First-principles data

Li2NiTcO4 (P2/m)
functional: r2SCAN+U
net spin moment: 0.00 μ_B/atom

TiLi2Cl4 (Imma)
functional: r2SCAN+U+rVV10
net spin moment: 0.00 μ_B/atom

Mo2MnO4 (Fd-3m)
functional: r2SCAN+U+rVV10
net spin moment: 0.00 μ_B/atom

TaTl3O4 (Imm2)
functional: HSE
net spin moment: 0.00 μ_B/atom

1T-ZrSe2 (P-3m1)
functional: r2SCAN+rVV10
net spin moment: 0.00 μ_B/atom

V2CsF6 (Fd-3m)
functional: GGA-PBE
net spin moment: 0.56 μ_B/atom

AlBe4BN2 (R-3m)
functional: GGA-PBE
net spin moment: 0.00 μ_B/atom

OsY3 (Pnma)
functional: r²SCAN
net spin moment: 0.00 μ_B/atom

Rh8P3 (Pm-3m)
functional: r²SCAN
net spin moment: 0.00 μ_B/atom

nickel dihydride (NiH2) (I4_1/amd)
functional: r²SCAN
net spin moment: 0.00 μ_B/atom

VCrLiF6 (P-31c)
functional: GGA-PBE
net spin moment: 0.67 μ_B/atom

RhK3O4 (I-42m)
functional: r²SCAN
net spin moment: 0.50 μ_B/atom